formula, space group, functional, volume-specific absorption cross-section σ_abs/V of a small sphere in H₂O (400–700 nm) [μm²/μm³], volume-specific absorption cross-section σ_abs/V of a small sphere in H₂O (700–1350 nm) [μm²/μm³]
H5La2Rh2, Imma, DFT-r2SCAN, 22, 14
niobium monoboride, Pnma, DFT-r2SCAN, 12, 4.7
NiRh2Se4, C2/m, DFT-r2SCAN, 17, 5.0
Ti3Zn2Ga4, C2/m, DFT-r2SCAN, 11, 5.9
In8NiY2, P4/mmm, DFT-r2SCAN, 12, 4.1
TaCrB, Pnma, DFT-r2SCAN, 11, 4.5
STe2Y3, I4/mmm, r2SCAN+rVV10, 29, 9.2
MgSnTb, I4/mmm, DFT-r2SCAN, 14, 7.2
Ni2PtSi, I4/mcm, DFT-r2SCAN, 14, 3.6
CoRh2, P-3m1, DFT-r2SCAN, 8.4, 1.6
CoFePt2, I4/mmm, DFT-r2SCAN, 11, 4.5
In5MgNi6, Immm, DFT-r2SCAN, 19, 10
Cu4Ge2La3Sn2, Immm, DFT-r2SCAN, 12, 4.4
Cu2SrZn, Pmmn, DFT-r2SCAN, 34, 3.1
Cu9Ni3Y, C2/m, DFT-r2SCAN, 17, 4.6
La4RhZn3, P4/mmm, DFT-r2SCAN, 19, 5.4